Computed values

| formula | symmetry | functional | result |
|---|---|---|---|
| Hg2NpBr4 | P-1 | r2SCAN+U | ΔE_f -1.23 eV atom⁻¹ |
| La3SbS5Cl2 | Cc, No. 9 | r2SCAN+rVV10 | mean Bader charge on lanthanum atoms 1.98 e; mean Bader charge on antimony atoms 1.17 e; mean Bader charge on sulfur atoms -1.12 e; mean Bader charge on chlorine atoms -0.76 e |
| (C8H14N2)Br2 | P-1, No. 2 | r2SCAN+rVV10 | H–N nearest-neighbor distance 1.03 Å; C–H nearest-neighbor distance 1.08 Å; C–C nearest-neighbor distance 1.39 Å; H–Br nearest-neighbor distance 2.31 Å |
| C32H20Cu2Mo4N4O17 | P-1 | r2SCAN+rVV10 | bulk modulus 21 GPa |
| Cs2RbHgH5 | I4/mcm | r2SCAN | energy spacing of the two uppermost valence bands 0.73 eV |
| Mn7Al12 | P-1, No. 2 | r2SCAN | C24 -5.4 GPa; C25 5.7 GPa; C26 4.1 GPa; C34 -1.1 GPa; C35 2.1 GPa; C36 3.6 GPa |
| CeMgPd2As2 | P-3m1, No. 164 | r2SCAN | Pd–As nearest-neighbor distance 2.54 Å; Mg–Pd nearest-neighbor distance 2.77 Å; Ce–As nearest-neighbor distance 3.05 Å |
| ScNiB3 | Cmcm | r2SCAN | bulk modulus 215 GPa |
| VCoNi14 | Amm2, No. 38 | r2SCAN | principal component of the electric field gradient at the vanadium site -1.13 ×10²¹ V/m²; η of the EFG at V 0.37; magnitude of C_Q(V) 1.43 MHz; max. NQR freq. (V) 0.301 MHz; principal component of the electric field gradient at the cobalt site 0.94 ×10²¹ V/m²; η of the EFG at Co 0.92 |
| Ni2Pt8Au | C2/m, No. 12 | r2SCAN | (ρλ)_max (worst transport axis) 14.2 ×10⁻¹⁶ Ω m²; current spin polarization 13 % |
| La2IrAgAu | P4/nmm | r2SCAN | atomic volume 25.2 Å3/atom |
| Ba6In2NF | Fm-3m, No. 225 | r2SCAN+rVV10 | bulk modulus 31 GPa |
| CaYCuS3 | Pnma | r2SCAN | electron effective mass m* 0.93 m0 |
| Ca8IrPd2 | Cm | r2SCAN | Ir 5d electron count per atom (filled states) 8.9; occupied Ir 5d band centre relative to E_F -2.02 eV; Pd 4d electron count per atom (filled states) 9.7; occupied Pd 4d band centre relative to E_F -2.91 eV |
| K4Np3TiS8 | R-3m | r2SCAN+rVV10 | Ti–S nearest-neighbor distance 2.63 Å; Np–S nearest-neighbor distance 2.79 Å; K–S nearest-neighbor distance 3.13 Å |
| Ta2NiIr | I4/mmm, No. 139 | r2SCAN | Ta–Ir nearest-neighbor distance 2.76 Å; Ta–Ni nearest-neighbor distance 2.76 Å |